{"formula": "excess Sc atom in non-crystalline Si₂N₂O", "case": "average of the lowest-energy sites of the cells", "xc": "DD-PBE0 on r2SCAN geometries", "remark": "not checked against measurements; a learned potential made the glass; the guest binds to a flaw of the glass in some cells", "(3+/+) CTL above the VBM [eV]": 1.86}
{"formula": "ordered Hf₀.₅Zr₀.₅O₂", "sg": "Pc, #7", "case": "tantalum–vacancy defect pair (Ta_Hf–V_Hf), polar orthorhombic phase, alternating Hf/Zr (001) layers, charge state -3", "xc": "r²SCAN", "Bader charge on a single O atom at 3.0 Å from the defect centre [e]": -1.28, "Bader charge on a single O atom at 3.1 Å from the defect centre [e]": -1.25, "Bader charge on a single O atom at 3.2 Å from the defect centre [e]": -1.24, "Bader charge on a single Zr atom at 3.2 Å from the defect centre [e]": 2.65, "Bader charge on a single O atom at 3.3 Å from the defect centre [e]": -1.26, "Bader charge on a single O atom at 3.4 Å from the defect centre [e]": -1.30}
{"formula": "monoclinic HfO₂", "sg": "P2₁/c, #14", "case": "sulfur–vacancy defect pair (S_O–V_O), at O sites with 3 Hf neighbors (average 2.08 Å) and 3 Hf neighbors (average 2.08 Å), spin moment 1 μB in the +3 charge state and 0 μB in the +2 charge state, with the +2 charge state in a metastable structure", "xc": "HISS", "remark": "it has rearranged away from the named sites; one charge is never the lowest (negative U); from an extrapolated curve; such barriers missed their lab check, and real ones can be far lower", "classical barrier for electron capture at charge state +3 (configuration-coordinate diagram) [eV]": 1.90}
{"formula": "a-In–Ga–Zn–O with cation ratio In:Ga:Zn = 3:2:1", "case": "O atom (bonded to 2 In and 1 Zn; 3.11 Å from the defect) at an O vacancy with two H 2.1 and 4.1 Å away (charge +2; as one H on metal and a hydroxyl; the missing O was bonded to 1 In and 2 Ga; the metals nearest to the vacant site are Ga at 2.4 Å, In at 2.5 Å, Ga at 2.6 Å, In at 3.2 Å and In at 3.3 Å)", "xc": "LAK on r2SCAN geometries", "remark": "such values missed their lab check; a learned potential made the glass", "NQCC C_Q for ¹⁷O [MHz]": 4.79}
{"formula": "TaN/o-Hf₀.₅Zr₀.₅O₂/TaN stack in short circuit ((001)-oriented Pca2_1 film, Ta-terminated (111) electrodes)", "case": "8 cation planes thick, ordered alloy, rock-salt TaN strained to fit the film, abrupt single-domain model, polarization counted from cubic fluorite, with 1/2 O added and 1/2 H added for each outermost cation at its top interface", "xc": "LDA on r2SCAN+rVV10 geometries", "remark": "not checked against measurements; an electrode reconstructed; a band edge may be pinned at the Fermi level; such voltages were far off in lab checks, mostly with the wrong sign", "built-in potential at zero displacement field (top minus bottom electron barrier) [V]": -0.42}
{"formula": "the reaction Al(CH3)2Cl2* + ZrCl3* → Zr(CH3)Cl3* + Al(CH3)Cl2* on Al-terminated D023-ZrAl3(110)", "xc": "harmonic transition-state theory on optB88-vdW//rev-vdW-DF2", "remark": "the same calculation in rev-vdW-DF2 missed its lab check on barriers; the saddle is only one stage's, and another may be higher; DFT didn't follow the whole path", "log10 of the forward rate constant in s⁻¹ at 200 °C, per site at unit coverages": 4.9, "log10 of the forward rate constant in s⁻¹ at 300 °C, per site at unit coverages": 6.1, "log10 of the forward rate constant in s⁻¹ at 400 °C, per site at unit coverages": 7.0, "log10 of the reverse rate constant in s⁻¹ at 300 °C, per site at unit coverages": 0.6}
{"formula": "Cl on O's site in amorphous Ga2O3", "case": "at an O site originally bonded to Ga at 1.81 Å, Ga at 1.89 Å, Ga at 1.90 Å", "xc": "r²SCAN", "remark": "a learned potential made the glass; not checked against measurements; one site in one model; includes a lasting rearrangement of the glass", "Fermi level, counted upwards from the conduction band minimum, at which the ion takes two electrons and parts into a neutral O vacancy and a distant ion (charge +1) [eV]": -0.11}
{"formula": "equilibrium between [Au(HSO₄)(OH)(H₂O)₂]⁺ + SO₄²⁻ and [Au(SO₄)₂(H₂O)₂]⁻ + H₂O in water", "case": "ligand, in any protonation state: sulfate", "xc": "ωB97M-V/C-PCM//B3LYP-D4 with no outer waters", "remark": "the same calculation in ωB97M-V/SMD missed its lab check", "log10 of the stability constant at 25 °C": 26.2}
{"formula": "pristine NiAl (110) facet", "case": "C atom (bonded to 3 H and Al; one of 2 alike) of intact adsorbed AlMe2(OiPr), adsorbed at an areal density of 1.08/nm²", "xc": "r2SCAN ΔSCF on r2SCAN+rVV10 geometries", "remark": "not checked against measurements", "initial-state part of the C 1s shift (relative to C bonded to 3 H and Al in gaseous AlMe2(OiPr), after adding the adsorbate-free surface's work function) [eV]": 0.11}
{"formula": "2H-MoSe₂", "sg": "P6₃/mmc, #194", "case": "manganese-on-molybdenum substitution", "xc": "r2SCAN+rVV10", "remark": "this charge state isn't settled", "manganese Bader net charge at a total defect charge of +1 [e]": 0.78, "manganese Bader net charge at a total defect charge of 0 [e]": 0.94, "manganese Bader net charge at a total defect charge of -1 [e]": 0.96, "manganese Bader net charge at a total defect charge of -2 [e]": 0.99}
{"formula": "NiSi₂", "sg": "Fm3̄m, #225", "case": "CaF2 prototype, tensile axis ∥ [111], all other σij = 0", "xc": "r²SCAN", "volume change at 1% tensile strain [%]": 0.5, "volume change at 2.5% tensile strain [%]": 1.3, "volume change at 5% tensile strain [%]": 2.3, "volume change at 7.5% tensile strain [%]": 3.3, "volume change at 10% tensile strain [%]": 4.6, "volume change at 12.5% tensile strain [%]": 5.9}
{"formula": "amorphous SiO2 with 4.1 OH per nm²", "case": "reaction O-H* + O-TiI3* → (O)2TiI2* + HI (later ligand exchange; following O-H* + TiI4 → O-TiI3* + HI; the grafted Ti is bonded to one O and one OH of the surface), 1.45 nm² cell", "xc": "transition-state theory on ωB97M-V//r2SCAN+rVV10 with a CCSD(T) cluster correction", "remark": "r2SCAN+rVV10 missed its lab check on barriers; one patch of a glass that a learned potential made", "common logarithm of the reaction rate constant over the barrier (s⁻¹) at T = 100 °C": 4.8, "common logarithm of the reaction rate constant over the barrier (s⁻¹) at T = 200 °C": 6.3, "common logarithm of the reaction rate constant over the barrier (s⁻¹) at T = 300 °C": 7.3, "common logarithm of the reaction rate constant over the barrier (s⁻¹) at T = 400 °C": 8.0}